compound	space group	system	method	remark	result
tetragonal Al4InPSb4	I-4, #82	1 GPa	HSE06	-	C33 94.89 GPa; C44 42.91 GPa; VRH Poisson's ratio 0.276; polycrystalline longitudinal sound velocity 4.946 km s⁻¹; polycrystalline transverse sound velocity 2.752 km s⁻¹; θ_D from elastic constants 301.5 K
monoclinic PdNiK4S4	C2/m, #12	-3.6% biaxial strain parallel to (001)	HSE06	-	a 9.700 Å; b lattice parameter 6.884 Å; unit-cell parameter c 7.081 Å; density ρ 3.311 g/cm³; average nearest-neighbor distance ⟨d_NN⟩ 2.617 Å; shortest Pd nearest-neighbour distance 2.365 Å
monoclinic ordered Cs0.75Na0.25O2	C2/m, #12	-	PBEsol	-	lowest zone-centre optic mode frequency (negative when imaginary) 40.35 cm⁻¹
rhombohedral AgF2H	R-3m, #166	+1% biaxial strain parallel to (0001)	LDA	doubtful	hole eff. mass (directional harmonic avg.) 4.705 m0
monoclinic Sn2Cd5S7	C2/m, #12	2 GPa	r2SCAN	-	photon energy at which the absorption coefficient reaches 10 μm⁻¹ 1.365 eV; reflectance R at λ = 589 nm 40.83 %; n at 589 nm 4.062; extinction coefficient at 589 nm 1.355; n at 193 nm 1.452; extinction coefficient at 193 nm 1.951
tetragonal CrSrO2	P4/mmm, #123	-1% biaxial strain parallel to (100)	PBEsol	-	volume 13 Å3/atom
orthorhombic ScGe2	Cmcm, #63	-1.6% biaxial strain parallel to (001)	r2SCAN	-	electronic DOS in a window of about ±0.2 eV centered on the Fermi energy 0.360 states/eV per atom; strain energy 4.845 meV atom⁻¹; mean in-plane stress (negative in compression) -2.781 GPa
tetragonal Sn4RhIr	P4/mmm, #123	-	RPA@r2SCAN	-	formation energy -0.4 eV atom⁻¹
triclinic CH7F5N6O2S	P-1, #2	2 GPa	r2SCAN+D3(BJ)	-	a 6.609 Å; b lattice parameter 7.307 Å; unit-cell parameter c 8.282 Å; density ρ 2.298 g/cm³; average nearest-neighbor distance ⟨d_NN⟩ 1.231 Å; shortest O nearest-neighbour distance 1.242 Å
monoclinic AuBr3	P21/c, #14	-	rev-vdW-DF2	doubtful	hole eff. mass (directional harmonic avg.) 2.270 m0
orthorhombic Cu2Sr2O5	Pbam, #55	under uniaxial strain of +2.4% in the [100] direction	HSE06	-	strain energy 2.736 meV atom⁻¹; σ (uniaxial, tension positive) 2.908 GPa
ZnCdGe2As4	P1	-	r2SCAN	-	volume 24 Å3/atom
monoclinic Ga2ScY3Se6	Cm, #8	+1.6% biaxial strain parallel to (100)	r2SCAN	-	calculated bandgap 0.0 eV
hexagonal AlSc5	P-62m, #189	-	HSE06	doubtful: it includes the strain energy of another functional's geometry	formation energy -0.1 eV atom⁻¹
tetragonal GaPt6W	P4/mmm, #123	-	PET-OMat-S (machine-learned potential)	-	C44 71.49 GPa; VRH Poisson's ratio 0.357; polycrystalline longitudinal sound velocity 4.099 km s⁻¹; polycrystalline transverse sound velocity 1.935 km s⁻¹; θ_D from elastic constants 259.7 K
tetragonal MgLi2SiS4	I-4, #82	+1% biaxial strain parallel to (001)	r2SCAN	-	strain energy 0.455 meV atom⁻¹; mean in-plane stress (negative in compression) 0.421 GPa